DFT results

| Crystal | Space group | System | Theory | Result |
|---|---|---|---|---|
| CaB2Se4 | I4/m | on the lattice of CaB2S4 | MS2 | hole mass (harmonic mean over directions) 0.670 m_e |
| rutile vanadium dioxide | P4_2/mnm | spins parallel | LDA | net moment 0.30 μB per atom |
| BaPbTi2O6 | Amm2 | +1.6% uniaxial strain along [010] | BLYP | volume 14.3 Å³ per atom |
| Ti2TaHfO8 | C2/m | - | r2SCAN | density 7.086 g/cm³; mean distance to the nearest neighbour 1.994 Å; lattice constant a 9.417 Å; lattice constant b 6.171 Å; lattice constant c 4.703 Å; β of the conventional cell 90.64 ° |
| ZrMnRhGe | F-43m | - | MS2 | mean electron mass 1.97 electron masses |
| C12H36Cl12O6S6Tc3 | P-1 | at 3 GPa | HSE06 | net moment 0.12 μB per atom |
| Ge3Si2C | Cm | - | optB86b-vdW | density of states within about 0.2 eV of the Fermi level 0.080 states/eV per atom |
| Pd3Ti3Ge2Si | Imm2 | - | r2SCAN | density 6.872 g/cm³; mean distance to the nearest neighbour 2.531 Å; lattice constant a 4.168 Å; lattice constant b 12.51 Å; lattice constant c 5.897 Å; mean distance from the Pd site to its 8 nearest neighbours 2.553 Å |